Computed values

crystal	space group	case	method	remark	average electron effective mass [m₀]	experiment
Sr2Bi2Cu2S4TeSe	Amm2	-	AM05	-	0.31	-
SbTeCl	P3m1	2D sheet, 2 layers	r²SCAN+D3(BJ)	-	0.17	-
ScSbSeTe2	C2/m	2D sheet, 1 layer	rVV10	-	0.49	-
AtBr2Cl	Cmc21	-	HSE06+D3(BJ)	-	0.72	-
CsLiTeCl6	P312	-	r²SCAN	-	2.06	-
MgPb3S3Se	Cm	-	r²SCAN	-	0.26	-
Ba4SrCa3Te8	R-3m	-	TM	doubtful: the result may have an error that comes from the set-up or the analysis	0.38	-
Ca10N4Se3S	P1	-	r²SCAN	-	0.35	-
NbSe2Cl2	P-1	2D sheet, 1 layer	GLLB-SC	-	1.35	-
C3NH5Br	P-1	2D sheet, 1 layer	r²SCAN	doubtful	2.20	-
WO3	P4/nmm	-	GGA-PBEsol	doubtful	0.24	WO3 (P21/c): electron mass = 0.9 m_e (298 K, approximate value)
CaAgTeF	P4/nmm	-	GGA-PBEsol	-	0.21	-
Zn2SnSiAs4	I-42m	-	r²SCAN+D3(BJ)	doubtful	0.15	-
Cd4As5P3	P1	-	mTASK	doubtful	0.30	-
BaBi2O6	P-31m	-	LDA	-	0.42	-
Mg2ZnAl3Sb3Te3	Cm	-	GGA-PBEsol	-	0.10	-